Simulation summary

Crystal & Case & Theory & Remark & Result \\
\hline
a free-standing (001) film of 6 cation layers cut from tetragonal (P42/nmc) HfO2 & indexed on a 3.6 × 3.6 × 5.2 Å cell, with 2 HCl taken up on each face per 25 Å² cell & PBEsol on r2SCAN+rVV10 geometries & not checked against measurements; the bare film is only metastable & total-energy change on adsorption per HCl added to the pristine slab (negative if stabilizing) -1.285 eV \\
unsupported (101) nanosheet comprising 5 cationic layers of t-Hf$_{0.5}$Zr$_{0.5}$O$_2$ (P42/nmc) & indices defined for lattice constants 3.6, 3.6, 5.2 Å, hafnium and zirconium occupying alternate planes, double-sided adsorption with 1 HF per side in a 45 Å² cell & LDA on r2SCAN+rVV10 geometries & not checked against measurements; the bare film is only metastable & total-energy change on adsorption per HF added to the pristine slab (negative if stabilizing) -2.539 eV \\
unsupported (112) nanosheet comprising 8 cationic layers of t-ZrO$_2$ (P42/nmc) & indexed with a = 3.6 Å, b = 3.6 Å, c = 5.2 Å, O adatoms in a peroxo configuration, 3 per 37 Å² cell on each face & PBEsol on r2SCAN+rVV10 geometries & not checked against measurements; the bare film is only metastable & chemisorption energy per O from O$_2$ as a peroxo species on the bare film (negative when favoured) 0.203 eV \\